formula; case; theory; remark; result
amorphous InGaZnO4 with 6.9 OH per nm²; "band of the Ga-O stretch of OH bonded to Ga (mixed with the bend of OH bonded to two Zn; the lower in wavenumber of 2 such; 2 modes per cell) at the reacting site before the step O-H* + WF6 → O-WF5* + HF, 1.2 nm² cell"; r2SCAN+rVV10; one small patch, and a learned potential made the glass; "average bond length for the stretching mode 1.824 Å; interatomic force constant along the bond axis, from the Cartesian Hessian 16.5 eV/Å²; fraction of the band's vibrational character from the assigned motion 49 %"
α-cristobalite SiO2(101) with 4.9 single silanols per nm²; band of the O-H stretch of hydrogen-bonded OH bonded to Hf and Si (one mode per cell) at the reacting site before the step O-HfCl3* + H2 → O-HfHCl2* + HCl (earlier: HfCl4 binds at O-H and loses Cl as HCl), 1.6 nm² cell; r2SCAN+rVV10; -; "average bond length for the stretching mode 0.978 Å; interatomic force constant along the bond axis, from the Cartesian Hessian 42.9 eV/Å²; hydrogen-bonding distance r(H···O) 2.15 Å"
β-Si3N4(0001) with 6.0 NH2 and 6.0 NH per nm²; band of the antisymmetric Si-N stretch of NH bonded to two Si (one mode per cell) at the reacting site before the step N-H* + HfCl4 → N-HfCl3* + HCl, 1.5 nm² cell; DFT-PBEsol; -; average bond length for the stretching mode 1.718 Å
Si (001) (2×1 phase, H-capped elsewhere); band of the Ge-C stretch of CH3 bonded to Ge (one mode per cell) at the reacting site after the step SiH3CH3(g) → SiH3* + CH3* (at the two atoms of one dimer (bare Ge and bare Ge)), in-plane cell area of 2.4 nm²; r2SCAN+rVV10; the product may have lower forms; "average bond length for the stretching mode 1.969 Å; interatomic force constant along the bond axis, from the Cartesian Hessian 11.5 eV/Å²"
NH2/H-terminated AlN(10-10) (one NH2 on each surface Al, one H on each surface N); band of the Al-N stretch of NH2 bonded to Al (one mode per cell) at the reacting site after the step N-H* + SiMe3(NMe2) → N-SiMe3* + HNMe2, in-plane cell area of 0.9 nm²; DFT-PBEsol; the product may have lower forms; average bond length for the stretching mode 1.840 Å
bare p(2x2) Ge(100) slab with buckled Ge–Ge dimers; band of the Mo-O stretch of O bonded to Ge and Mo (one mode per cell) at the reacting site after the step MoO2Cl2 → MoO2Cl* + Cl*, in-plane cell area of 1.3 nm²; DFT-PBEsol; the product may have lower forms; average bond length for the stretching mode 1.834 Å
pristine Ru(0001); band of the symmetric Si-C stretch of CH3 bonded to Ru and Si (one mode per cell) at the reacting site before the step Cl* + SiMe3* → SiMe3Cl (earlier: SiMe3Cl dissociates at its bond to Cl), in-plane cell area of 1.0 nm²; rev-vdW-DF2; -; average bond length for the stretching mode 1.933 Å
bare GaN(10-10) surface with no adsorbates; "band of the Hf-N stretch of N bonded to two C and Hf (mixed with the rock of CH3 bonded to N; one mode per cell) at the reacting site after the step Hf(NMe2)4 → Hf(NMe2)3* + NMe2*, in-plane cell area of 1.0 nm²"; DFT-PBEsol; the product may have lower forms; average bond length for the stretching mode 2.070 Å
otherwise H-covered Si0.75Ge0.25(001)-2×1; band of the antisymmetric Si-H stretch of SiH3 bonded to Si (4 modes per cell) at the reacting site after the step Si2H6(g) → SiH3* + SiH3* (at the two atoms of one dimer (bare Si and bare Si)), 2.4 nm² cell; r2SCAN+rVV10; the product may have lower forms; "average bond length for the stretching mode 1.486 Å; interatomic force constant along the bond axis, from the Cartesian Hessian 16.5 eV/Å²"
(111)-oriented diamond with hydrogen termination (one H per topmost C); "band of the antisymmetric C-H stretch of CH3 bonded to N (the lower in wavenumber of 2 such; 6 modes per cell) at the reacting site after the step C-H* + Hf(NMe2)4 → C-Hf(NMe2)3* + HNMe2, in-plane cell area of 0.9 nm²"; r2SCAN+rVV10; the product may have lower forms; "average bond length for the stretching mode 1.102 Å; interatomic force constant along the bond axis, from the Cartesian Hessian 27.1 eV/Å²"
zinc-blende ZnS(110) slab bearing two intact H2S, one SH and one H for every three surface Zn atoms; "band of the Mo-O stretch of O bonded to Mo (the lower in wavenumber of 2 such; one mode per cell) at the reacting site after the step S-H* + MoO2Cl2 → S-MoO2Cl* + HCl, in-plane cell area of 1.2 nm²"; r2SCAN+rVV10; the product may have lower forms; "average bond length for the stretching mode 1.709 Å; interatomic force constant along the bond axis, from the Cartesian Hessian 43.9 eV/Å²"
α-Al2O3(0001) (hydroxylated, bridging OH: 15.3 nm⁻²); "band of the Al-O stretch of OH bonded to two Al (mixed with the bend of OH bonded to two Al; one mode per cell) at the reacting site after the step O-H* + (O)2HfCl2* → (O)3HfCl* + HCl (earlier: HfCl4 binds at O-H and loses Cl as HCl, then the grafted group loses Cl as HCl to another O-H), in-plane cell area of 1.4 nm²"; rev-vdW-DF2; the product may have lower forms; average bond length for the stretching mode 1.841 Å